Simulation summary

| Formula | Symmetry | Functional | Remark | Formation energy referenced to the Pmmn phases of IrNi and IrCu [meV/atom] |
|---|---|---|---|---|
| Ir2CuNi | Pmm2 | LDA | doubtful: it includes the strain energy of another functional's geometry | 14.20 |